At the rev-vdW-DF2 level, the band of the symmetric C-H stretch of CH3 bonded to C (one mode per cell) at the reacting site after the step O-H* + SiMe3(OEt) → O-SiMe2(OEt)* + CH4 on SiO<sub>2</sub>(101) (α-cristobalite, 4.9 single silanols/nm²) (computational cell 1.6 nm² in area) (remark: not checked against measurements; the product may have lower forms) shows an IR intensity per cell with the field normal to the surface of 0.3 km/mol.
According to ωB97M-V//ωB97X-D3(BJ), gaseous SeMe(NHtBu) (name: (tert-butylamido)(methyl)selenium) (remark: the ion is at best metastable) has a contribution of selenium 4p atomic orbitals to the molecular orbital holding the excess electron in the dissociated anion of 95 % and a root-mean-square (RMS) radius of the attached electron's orbital in the fragmented anion of 1.6 Å.
At the HSE06 level, a Ga antisite on the P site (Ga<sub>P</sub>) in cubic GaP (total magnetic moment 2 μB for q = 0 and 1 μB for q = -1) (remark: the spin is unsure; such values missed their lab check) shows a full width at half maximum of the emission band at 0 K for hole capture at charge -1 of 0.17 eV.
According to r2SCAN molecular dynamics, one impact of a neutral 50 eV Ar atom on Cl/Si(100) at a coverage of 10.2 atoms/nm² (starting from the clean p(2×2) buckled-dimer surface) (normally incident, offset 0.1 Å from the centre of the widest interatomic gap at the top, straight-line path 0.29 Å from the Cl 1.1 Å below the top and 0.60 Å from the Si 3.0 Å below the top, T<sub>s</sub> = 0 K, depth positive into the host from its highest atom, negative above) (remark: one trajectory, not a mean) has a slab kinetic energy at 0.8 fs of 0.00 eV, a slab kinetic energy at 5 fs of 0.00 eV, a slab kinetic energy at 9.2 fs of 0.01 eV, a slab kinetic energy at 13.5 fs of 0.37 eV, a slab kinetic energy at 18.8 fs of 10.63 eV and a slab kinetic energy at 20.1 fs of 17.58 eV.
According to HSE06, a Si dangling bond (backed by three Si, a centre of the Pb family) near the interface of SiO<sub>2</sub> on Si<sub>0.75</sub>Ge<sub>0.25</sub>(110) coherently strained to Si (0.7 Å into the Si0.75Ge0.25 from interface 2, total charge 0, reaction: Si-H + HF → Si-F + H2) (remark: one path at one site in one model; an end point may not be fully relaxed; the path dips below its start; the products have a lower arrangement; not checked against measurements) has a ΔE<sub>rxn</sub> of 0.12 eV.
According to rev-vdW-DF2, the reaction Al(CH3)2Cl* → Al(CH3)Cl* + CH3* on Al/Ir-terminated IrAl(110) precovered with 9.8 F per nm² (1.02 nm² cell) (remark: this method missed its lab check on clean surfaces' barriers; the layer has a lower arrangement that the search missed; the barrier may be too high, as the path starts above the reactants' lowest state; the saddle has no imaginary mode on a rigid slab; the surface itself rearranges; the layer rearranges into a higher form than its reference, and a lower one may exist; the search may have missed a lower arrangement of the layer; may include a further rebuilding of the surface; an earlier saddle may be higher; further bonds break past the saddle) has a transition-state energy relative to the gas-phase reactant of -2.05 eV.
At the DD-PBE0 on HSE06 geometries level, the S–Ge complex (S<sub>C</sub>–Ge<sub>C</sub>) in cubic diamond (C) (charge -1, spin 1/2, about Cs symmetry, nucleus: C with 4 C at 1.50 to 1.58 Å, 1.5 Å from the atom with the most spin) shows a carbon-13 contact hyperfine coupling of 52.7 MHz, a b(¹³C) (where A∥ = a + 2b) of 1.08 MHz and a Voronoi spin population of the atom of 0.009 electrons.
According to LAK on r2SCAN geometries, a Ga atom (bonded to 4 O; 2.95 Å from the defect) at interstitial H (charge +1; as a hydroxyl; nearest metals Ga at 2.3 Å, Zn at 2.3 Å, Ga at 2.7 Å, Ga at 3.0 Å and Ga at 3.6 Å) in gallium zinc oxide (amorphous, 5 Ga per 1 Zn) (remark: such values missed their lab check; a learned potential made the glass) has a ⁷¹Ga QCC (C_Q) of 22.0 MHz.
According to HSE06, the S–Be complex (S<sub>C</sub>–Be<sub>Si</sub>) in 4H-CSi (4H, charge state +1, S = 1/2, hexagonal Si and quasi-cubic C sites, approximately C1 symmetry) has a total spin-up minus spin-down population of the Be atoms of 0.07 electrons, a total spin-up minus spin-down population of the C atoms of 0.87 electrons, a total spin-up minus spin-down population of the S atoms of 0.03 electrons and a total spin-up minus spin-down population of the Si atoms of 0.04 electrons.
According to r2SCAN+rVV10, Cr/1T-PtSe<sub>2</sub> monolayer (single adatom) (remark: may depend on the cell and k-mesh) has a nearest-neighbor Se distance at the lowest-energy site of 2.54 Å, an adatom height at the lowest-energy site, relative to the outermost atom of the clean surface of 1.43 Å, a Bader charge at the most stable site of 0.83 e and an adatom local spin magnetic moment, magnitude, by Hirshfeld analysis at the energetically most favourable site of 4.36 μ_B.
At the r2SCAN ΔSCF level, an O atom (of a hydroxyl; neighbours In at 2.17 Å (which has 6 O), In at 2.21 Å (6 O), In at 2.63 Å (5 O); H at 0.972 Å; 0.97 Å from the defect) at an O vacancy with two H 2.2 and 4.7 Å away (charge +2; as one H on metal and a hydroxyl; the missing O was bonded to 2 In, 1 Ga and 1 Zn; the metals nearest to the vacant site are Zn at 2.0 Å, Ga at 2.1 Å, In at 2.5 Å, In at 2.9 Å and Ga at 3.2 Å) in amorphous oxide with a metal composition of In:Ga:Zn = 1:2:1 (remark: a learned potential made the glass; without the cell's charged background, about 0.2 eV higher per unit of positive charge) shows an O 1s chemical shift in binding energy, referenced to the average of all O sites in the defect-free film of 1.40 eV.
At the HSE06 level, the F–F complex (F<sub>O</sub>–F<sub>O</sub>) in θ-Al<sub>2</sub>O<sub>3</sub> in C2/m, No. 12 (charge +1, spin 1/2, on the O site with 3 Al at a mean 1.83 Å and the O site with 3 Al at a mean 1.79 Å, about C1 symmetry, nucleus: O with 3 Al at 1.75 to 1.86 Å, 3.39 Å from the atom with the most spin) (remark: this charge is never the stable one) shows an isotropic ¹⁷O HFCC of -67.8 MHz, an A<sub>dip</sub>(¹⁷O) (A∥ = A<sub>iso</sub> + 2A_dip) of -6.69 MHz, an e²qQ/h for ¹⁷O of 3.07 MHz, an asymmetry of the EFG tensor of 0.12, a Voronoi spin population of the atom of 0.056 electrons and an atomic s spin population ρ<sub>s</sub> (PAW sphere) of 0.007 electrons.